Within RPBE, Al2B2N3Sb (P3m1) (at 20 GPa) is found to have a theoretical E_gap of 0.00 eV.

rutile HfO2 (P42/mnm) was studied in r²SCANh, where its theoretical E_gap equals 5.39 eV. Experiment gives HfO2 (phase not stated) a band gap of 5.65 eV (300 K).

Within PBE+D3(BJ), TiPBr (P3m1) ((0001) plane strained biaxially by -1%) is found to have a theoretical E_gap of 1.00 eV.

Within LDA, Ag2CdPb (Fm-3m) is found to have a theoretical E_gap of 0.00 eV.

Within PBE+D3(BJ), SnMgO2 (P4mm) is found to have a theoretical E_gap of 1.46 eV.

Au4In3Sn (Pmm2) (ε = -3.6% along [001], all other strain components zero) was studied in r²SCAN+rVV10, where its theoretical E_gap equals 0.00 eV.

Zn3GeO4 (R3m) was studied in HSE03, where its theoretical E_gap equals 1.13 eV.

NbWN2Cl2 (Cm) ((100) plane strained biaxially by -2.4%) was studied in PBE+D3(BJ), where its theoretical E_gap equals 0.00 eV.

Y3Au3Sb4 (I-43d) ((001) plane strained biaxially by -1.2%) was studied in HSE06@PBE, where its theoretical E_gap equals 0.95 eV.

Cd2AsCl (P3m1) was studied in B3PW91 (remark: doubtful: the run may have ended in a false, metastable or unconverged electronic or spin state), where its theoretical E_gap equals 0.47 eV.

Ru3Pt (Imm2) was studied in WC, where its theoretical E_gap equals 0.00 eV.

GaAlAs2 (Cm) was studied in HSE06@PBE, where its theoretical E_gap equals 1.82 eV.

Within TPSS, NbMo3 (Pm-3m) is found to have a theoretical E_gap of 0.00 eV.

Cd2LaTaN4 (I-4m2) (at 6 gigapascals) was studied in TPSS, where its theoretical E_gap equals 0.00 eV.

Ga2NAs (P3m1) ((0001) plane strained biaxially by +1.2%) was studied in r2SCAN, where its theoretical E_gap equals 0.00 eV.

MgAg (R-3m) was studied in r²SCAN+rVV10, where its theoretical E_gap equals 0.00 eV. In experiments on MgAg (Pm-3m), the band gap is 0 eV (metallic, no gap).

hafnium germanate (HfGeO4) (Cmmm) ([001]–[100] shear strain: +3.6%) was studied in PBE, where its theoretical E_gap equals 1.19 eV.

Within PBE, hcp osmium (at 2.5 gigapascals) is found to have a theoretical E_gap of 0.00 eV. In experiments on Os (P63/mmc) at ambient pressure, the band gap is 0 eV (a metal, no gap).

MgCd2Zn3O6 (Cm) ((100) plane strained biaxially by +3.6%) was studied in mBJ, where its theoretical E_gap equals 2.23 eV.

Within LDA, ScGe2TaO8 (I-4) (with the lattice vectors of ScZr2TaO8) is found to have a theoretical E_gap of 2.45 eV.

In4AlBN6 (P3m1) was studied in PBEsol (remark: doubtful: the gap is so narrow that the bands may be crossed or inverted), where its theoretical E_gap equals 0.13 eV.

InGa3Te4 (P3m1) was studied in LDA (remark: doubtful: the gap is so narrow that the bands may be crossed or inverted), where its theoretical E_gap equals 0.09 eV.

Within HSE06@PBE, BaPbZr2O6 (P4/mmm) (uniaxial [001] strain of +1.6%) is found to have a theoretical E_gap of 4.60 eV.

Within HSE06@PBE, PbFCl-type bismuth oxide bromide ((001) plane strained biaxially by +2.4%) is found to have a theoretical E_gap of 2.85 eV. In experiments on unstrained BiOBr (P4/nmm), the optical gap is 2.84 eV (Tauc plot).